Calculated properties

| compound | symmetry | case | functional | result |
|---|---|---|---|---|
| ScGa2AlO6 | No. 146 | - | GGA-PBE | alloy formation enthalpy from the R3 parent compounds Sc3AlO6 and Ga3AlO6 12.58 meV/atom; directionally averaged hole effective mass (harmonic mean) 2.173 m_e |
| MoSTe | No. 160 | arsenic-on-sulfur substitution, x_As = 14.3% | r2SCAN+D3(BJ) | theoretical largest energy gap near the Fermi level 0.361 eV; theoretical electronic gap between occupied and empty levels 0.000 eV |